Computed values

Task: estimate the transition-state theory on r2SCAN+rVV10 result for isopropoxodimethylaluminium adsorbed on methylated amorphous SiO2 with 2.8 Si-CH3/nm² and 1.4 OH/nm² (model of SiOCH) (supercell area 1.45 nm², p_gas = 10 Pa) (remark: not checked against measurements; one patch of a glass that a learned potential made; the slab may have a lower form).
Answer: log10 of the fractional coverage of physisorbed or chemisorbed intact molecules in equilibrium with the gas at 250 °C, not counting reactions -5.1

Q: What does transition-state theory on rev-vdW-DF2//r2SCAN+rVV10 give for (cyclopentadienyl)tris(dimethylamido)hafnium adsorbed on a full inhibitor layer of iodoethane (bound by EtI → C2H4* + I* + ½ H2; 2.5 per nm²), less one molecule per cell, on bare Ru(0001) (1.57 nm² cell, gas at 10 Pa) (remark: not checked against measurements; with estimated vibrations)?
A: The log10 of the fractional coverage of physisorbed or chemisorbed intact molecules in equilibrium with the gas at 250 °C, not counting reactions is -1.7.

Q: What does transition-state theory on rev-vdW-DF2//r2SCAN+rVV10 give for tricarbonyl(2,3-dimethylbutadiene)ruthenium adsorbed on a full inhibitor layer of butylphosphonic acid (bound by BuPO3H2 → PC4H10O3* + ½ H2; 5.4 per nm²), less one molecule per cell, on Cu(111) (clean surface) (supercell area 1.48 nm², p_gas = 10 Pa) (remark: not checked against measurements; the reference layer relaxed to a lower form; with estimated vibrations)?
A: The log10 of the fractional coverage of physisorbed or chemisorbed intact molecules in equilibrium with the gas at 250 °C, not counting reactions is -11.8.

Task: estimate the transition-state theory on r2SCAN+rVV10 result for SiH4 adsorbed on amorphous Si3N4 surface with 4.3 NH2 nm⁻² and 4.3 NH nm⁻² (supercell area 1.16 nm², p_gas = 10 Pa) (remark: not checked against measurements; one patch of a glass that a learned potential made; the slab has a lower form).
Answer: log10 of the fractional coverage of physisorbed or chemisorbed intact molecules in equilibrium with the gas at 250 °C, not counting reactions -7.6

Task: estimate the transition-state theory on optB88-vdW//r2SCAN+rVV10 result for tetrakis(ethylmethylamido)hafnium adsorbed on a full inhibitor layer of butanal (bound by butanal → C4H7O* + ½ H2; 4.0 per nm²), less one molecule per cell, on W(110) (clean surface) (supercell area 1.48 nm², p_gas = 10 Pa) (remark: not checked against measurements; with estimated vibrations).
Answer: log10 of the fractional coverage of physisorbed or chemisorbed intact molecules in equilibrium with the gas at 250 °C, not counting reactions -4.4

Q: What does transition-state theory on ωB97M-V//r2SCAN+rVV10 give for Mo(CO)6 adsorbed on a full inhibitor layer of butylphosphonic acid (bound by BuPO3H2 + OH* → PC4H10O3* + H2O; 5.4 per nm²), less one molecule per cell, on amorphous Al2O3 with 7.2 OH per nm² (1.11 nm² cell, gas at 10 Pa) (remark: not checked against measurements; one patch of a glass that a learned potential made; the reference layer relaxed to a lower form; the slab has a lower form; with estimated vibrations)?
A: The log10 of the fractional coverage of physisorbed or chemisorbed intact molecules in equilibrium with the gas at 250 °C, not counting reactions is -6.5.